orthorhombic magnesium selenate [Pnma, #62] / DFT (r2SCAN) / electrons per atom (filled shells, Se 4p) 1.4 / band centre from the valence band top (filled shells, Se 4p) -5.40 eV / electrons per atom (filled shells, O 2p) 5.0 / band centre from the valence band top (filled shells, O 2p) -2.23 eV
monoclinic Tl2UBr2Cl4 [C2/m, #12] / r2SCAN+U / electrons per atom (filled shells, Tl 6s) 2.0 / band centre from the valence band top (filled shells, Tl 6s) -3.85 eV / electrons per atom (filled shells, Tl 6p) 0.6 / electrons per atom (filled shells, U 6d) 2.2 / electrons per atom (filled shells, U 5f) 2.8 / band centre from the valence band top (filled shells, U 5f) -0.79 eV
monoclinic Ca4Pt2In5 [P2/m, #10] / DFT (r2SCAN) / electrons per atom (filled shells, Pt 5d) 9.4 / band centre from the Fermi level (filled shells, Pt 5d) -2.93 eV / electrons per atom (filled shells, In 5s) 1.4 / band centre from the Fermi level (filled shells, In 5s) -5.27 eV / electrons per atom (filled shells, In 5p) 2.3 / band centre from the Fermi level (filled shells, In 5p) -2.19 eV
CdIn6Br8 [R-3] / r2SCAN+rVV10 / electrons per atom (filled shells, Cd 4d) 10 / band centre from the valence band top (filled shells, Cd 4d) -8.19 eV / electrons per atom (filled shells, In 5s) 1.9 / band centre from the valence band top (filled shells, In 5s) -2.45 eV / electrons per atom (filled shells, In 5p) 0.9 / electrons per atom (filled shells, Br 4p) 5.4
rhombohedral Pd3Ga2 [R-3m, #166] / DFT (r2SCAN) / electrons per atom (filled shells, Pd 4d) 9.3 / band centre from the Fermi level (filled shells, Pd 4d) -3.31 eV / electrons per atom (filled shells, Ga 4s) 1.1 / band centre from the Fermi level (filled shells, Ga 4s) -7.13 eV / electrons per atom (filled shells, Ga 4p) 2.1 / band centre from the Fermi level (filled shells, Ga 4p) -4.11 eV
orthorhombic Mg8Ag2Ga [Immm, #71] / DFT (r2SCAN) / electrons per atom (filled shells, Ag 4d) 9.9 / band centre from the Fermi level (filled shells, Ag 4d) -5.47 eV / electrons per atom (filled shells, Ga 4s) 1.7 / band centre from the Fermi level (filled shells, Ga 4s) -6.34 eV / electrons per atom (filled shells, Ga 4p) 3.9 / band centre from the Fermi level (filled shells, Ga 4p) -2.48 eV
tetragonal LaTaRu2 [P4/mmm, #123] / DFT (r2SCAN) / electrons per atom (filled shells, Ru 4d) 7.3 / band centre from the Fermi level (filled shells, Ru 4d) -2.41 eV
Hf2NiP [P21/m] / DFT (r2SCAN) / electrons per atom (filled shells, Hf 5d) 3.2 / band centre from the Fermi level (filled shells, Hf 5d) -2.44 eV / electrons per atom (filled shells, Ni 3d) 8.7 / band centre from the Fermi level (filled shells, Ni 3d) -2.52 eV / electrons per atom (filled shells, P 3p) 3.8 / band centre from the Fermi level (filled shells, P 3p) -4.62 eV